Simulation summary

## Ru(acac)2* + H* → Ru(acac)* + Hacac* on Ru(0001), Hacac: acetylacetone (enol), acac: acetylacetonate
harmonic transition-state theory on r2SCAN+rVV10//rev-vdW-DF2 results
remark: the same calculation in rev-vdW-DF2 missed its lab check on barriers; the saddle is only one stage's, and another may be higher; DFT didn't follow the whole path
log10 of the forward rate constant in s⁻¹ (200 °C, per site at unit coverages): -9.3
log10 of the forward rate constant in s⁻¹ (300 °C, per site at unit coverages): -5.0
log10 of the forward rate constant in s⁻¹ (400 °C, per site at unit coverages): -1.9
log10 of the backward rate constant in s⁻¹ (300 °C, per site at unit coverages): 2.3